First-principles data

crystal & space group & system & method & remark & result \\
\hline
Ge$_3$Si & C2/m & Al incorporated on the Ge sublattice (site 2 of 6), Al doping level: 8.33% & optB86b-vdW & - & theoretical electronic gap between occupied and empty levels 0.000 eV \\
L12 CrPt3 & Pm-3m & - & DFT-r2SCAN & - & theoretical E$_{gap}$ 0.00 eV \\
PtSbAs(001) surface & P2$_1$3 & thickness t = 6.2 Å & revTPSS & - & conduction band minimum below the vacuum level 4.51 eV \\
RaAs$_3$ & C2/m & La incorporated on the Ra sublattice, sublattice concentration 1/8 & DFT-r2SCAN & - & density of states within about 0.4 eV of the Fermi energy 0.200 states/eV per atom \\
Pd$_3$Au$_8$ & C2/m & - & PET-MAD-S 1.6 (machine-learned potential) & - & B$_0$ 120 GPa \\
CaCu4Si3 & P4/mmm & Sb substituting for Si (5-fold site), 1 in 12 & SevenNet-0 (machine-learned potential) & - & substitutional energy 0.23 eV \\
In$_2$Ga$_3$N$_3$As$_2$ & Cm & - & vdW-DF2 & - & density of states within about 0.2 eV of the Fermi energy 0.081 states/eV per atom \\
Mn4Al3Ga9 & P2/m & - & MVS & - & magnetic moment per atom 0.25 μB/atom \\
HfSn$_3$S$_5$Se$_3$ & Pm & Pb incorporated on the Sn sublattice (site 2 of 3), sublattice concentration 1/9 & DD-PBE0 & - & theoretical widest gap in the density of states around E$_F$ 1.122 eV; theoretical electronic gap between occupied and empty levels 1.122 eV \\
MgHg$_3$Te$_4$ & I$\bar{4}$2m & P incorporated on the Te sublattice, sublattice concentration 1/16 & DFT-r2SCAN & - & a 6.471 Å; lattice constant c 13.09 Å; ⟨d$_{NN}$⟩ (dopant site, 4-fold coordination) 2.484 Å; change in cell volume per atom -2.273 % \\
Li$_2$TlICl$_2$ & I$\bar{4}$2m & - & r2SCAN+rVV10 & - & directional harmonic mean hole mass ⟨1/m$_h$*⟩⁻¹ 1.147 m0; ΔE$_{mix}$ vs. P$\bar{4}$m2 Li$_2$TlI$_3$ and P$\bar{4}$m2 Li$_2$TlCl$_3$ 2.323 meV per atom \\
K2LiSb & Cmcm & Na substituting for Li, 1 in 8 & DFT-PBEsol & - & substitutional energy 0.42 eV \\
WCo & R-3m & (11-20) surface, 5.4 Å film & PBEsol+SOC & doubtful: it includes the strain energy of another functional's geometry & surface energy per unit area 2.70 J/m2 \\
scandium(III) selenide & R$\bar{3}$ & neutral Sc-site vacancy (site 2 of 3), 40 atoms per supercell & DFT-r2SCAN & - & mean outward NN displacement Δr around the defect 0.065 Å; largest host-atom relaxation distance 0.073 Å \\
Y$_6$Zn$_5$Al(010) surface & Cmmm & thickness t = 7.5 Å & optPBE-vdW & - & work function 3.75 eV \\
Sc$_4$BiTe$_3$ & I4/mmm & - & DFT (LDA) & - & density of states within about 0.4 eV of the Fermi energy 0.759 states/eV per atom \\